* InAs3O9 [P-1]: derived from HSE06, and from the study of self-trapping (r²SCAN, with the carrier's self-interaction removed), with any spin-orbit correction computed bandgap with any SOC correction, minus the depth of the hole polaron level 2.45 eV
* ScTi5C4N2 [#47]: r²SCAN atomic volume 10.3 Å3/atom